Simulation summary

rev-vdW-DF2 gives adsorbed cyclo-CCHCH(O)CHCH on the (101̄1) surface of ruthenium (remark: this method missed its lab check) a formation energy relative to H₂O(g), CH₄(g) and H₂(g) of 4.43 eV.
HISS gives a Ge vacancy near the interface of SiO2 on relaxed Si0.75Ge0.25(001) (7.9 Å into the Si0.75Ge0.25 from interface 1, at a site bonded to 1 Ge + 3 Si) (remark: one site in one model; one charge is only metastable; not converged with the cell's size; the same calculation in HSE06 missed its lab check) a -2/-3 CTL relative to the Si₀.₇₅Ge₀.₂₅ VBM of 1.64 eV.
r²SCAN-D4//ωB97X-D3(BJ) gives the gas-phase dissociation Ni(MeCp)F → NiF + MeCp (remark: not checked against measurements; an electronic state is unsure) a BDE at 0 K of 3.84 eV.
DFT-LDA gives perovskite SrTiO₃:Ta,N (1 Ta_Ti + 1 N_O per 8 f.u.) (zero-stress geometry in P1, lowest-energy atomic arrangement found, axes chosen so that a_pc ≤ b_pc ≤ c_pc) (remark: the same calculation in r2SCAN+rVV10 missed its lab check; the cell is polar, so this may be a frozen ferroelectric's response; omits the quantum motion that keeps real SrTiO3 non-polar) a soft-mode wavenumber along a of 40 cm⁻¹, a wavenumber of the soft transverse optical phonon polarised along b of 40 cm⁻¹, a frequency of the soft mode polarized along c of 105 cm⁻¹, a ratio of the soft-mode dielectric strength to the ionic permittivity along a of 0.24, a soft-mode share of the b-axis lattice permittivity of 0.22 and a ratio of the soft-mode dielectric strength to the ionic permittivity along c of 0.25.
HSE06 ΔSCF on r²SCAN+rVV10 geometries predicts that an Al atom (in AlCl2H5HfN3; bonded to 2 N and 2 Cl) of the adsorbed product of the step Hf-N-H* + AlCl3 → Hf-N-AlCl2* + HCl (earlier: HfCl4 binds at N-H and loses Cl as HCl, then NH3 replaces the grafted group's Cl with NH2, releasing HCl (three times)) on β-Si3N4(0001) with 6.0 NH2 and 6.0 NH per nm² (coverage 0.67 per nm²) (remark: not checked against measurements; the product may have lower forms) has a XPS chemical shift of Al 2p3/2 vs. Al bonded to 3 Cl in AlCl₃(g) of -5.25 eV.
rev-vdW-DF2 gives the band of the O-H stretch of hydrogen-bonded OH2 bonded to Al (the 4th highest in wavenumber of 6 such; one mode per cell) on AlN(0001) with Al on-top site coverages θ(OH) = 0.75 and θ(H₂O) = 0.25 (cell covering 1.0 square nanometres) (remark: not checked against measurements; the slab has an unscreened polarization field) an IR band intensity per simulation cell (electric field along the surface normal) of 2.8 km/mol.
r²SCAN-D4//ωB97X-D3(BJ) gives gaseous CoF2Cl (name: chlorodifluorocobalt) (remark: not checked against measurements; a ground state's spin is unsure) an ionization energy (adiabatic) of 11.93 eV.
r²SCAN+rVV10 predicts that HfBr₄ over W(110) half covered by a (2×1) O adlayer in threefold hollows (undissociated, 0.88 molecules/nm²) (remark: partly dissociated, with a bond stretched by over 18%) has a shortest bond from adsorbate Br to surface W of 2.75 Å, a shortest bond from adsorbate Hf to surface O of 2.03 Å and a largest adsorption-induced change in Br-Hf bond length of 0.539 Å.
r²SCAN+rVV10//rev-vdW-DF2 gives scission of surface-bound Si(CH₃)₂ into surface-bound SiCH₃ and CH₃ on Cu(111) (remark: the same calculation in rev-vdW-DF2 missed its lab check) an activation barrier relative to the adsorbed reactant of 0.99 eV.
BEEF-vdW on rescaled rev-vdW-DF2 geometries predicts that one Hf atom replacing one Si atom 2.7 Å under the Si-terminated (011) face of IrSi (axes chosen so that b < a < c) (remark: the same calculation in rev-vdW-DF2 missed its lab check on pure metals; a whole plane shifted sideways, so it may depend on the slab's size) has a formation energy of substitutional Hf on the Si site (referenced to the elemental solids) of -0.14 eV.
transition-state theory with Eckart tunneling on ωB97M-V//ωB97X-D3(BJ) gives the homogeneous gas reaction MoOCl₄ + H₂ → MoH(OH)Cl₄ (addition route) (remark: not checked against measurements; may be far slower at low pressure) a log10 of the high-pressure-limit rate constant (cm³ molecule⁻¹ s⁻¹) at 100 °C of -40.7, a log10 of the high-pressure-limit rate constant (cm³ molecule⁻¹ s⁻¹) at 200 °C of -35.1, a log10 of the high-pressure-limit rate constant (cm³ molecule⁻¹ s⁻¹) at 300 °C of -31.2 and a log10 of the high-pressure-limit rate constant (cm³ molecule⁻¹ s⁻¹) at 400 °C of -28.3.
PW6B95-D3(BJ)//ωB97X-D3(BJ) gives the gas-phase silylation reaction Hf(CH₃O)₄ + Si₂H₆ → Hf(CH₃O)₃(SiH₃) + SiH₃OCH₃ (remark: not checked against measurements) a ΔH‡(298 K) relative to separated reactants on the singlet surface of 70.1 kJ/mol.